Simulation summary

[r2SCAN+D4] MgHgCl4 (space group P-4m2), at 1 GPa: volume = 23.9 Å³ per atom
[r2SCAN] BaHgPb (space group #12), (001) plane strained biaxially by +4.5% (remark: doubtful): density of states within about 0.2 eV of the Fermi level = 0.230 states/eV per atom
[PBE] Pb2HfSnO6 (space group #123): energy of formation = -1.93 eV per atom
[PET-OMAD-S (machine-learned potential)] Ge4ScBi3Te10 (space group #6), (001) plane strained biaxially by -0.75%: volume = 30.2 Å³ per atom